At the DFT-r2SCAN level, AuAgPdMg (F-43m) shows a Pd 4d partial density of states at the Fermi level per eV per Pd atom of 0.20, an Ag 4d partial density of states at the Fermi level per eV per Ag atom of 0.049 and an Au 5d partial density of states at the Fermi level per eV per Au atom of 0.059.
At the DFT-r2SCAN level, Ga4Cu2Zr3 (C2/m) shows a Zr 4d partial density of states at the Fermi level per eV per Zr atom of 0.76, a Cu 3d partial density of states at the Fermi level per eV per Cu atom of 0.12, a Ga 4s partial density of states at the Fermi level per eV per Ga atom of 0.008 and a Ga 4p partial density of states at the Fermi level per eV per Ga atom of 0.18.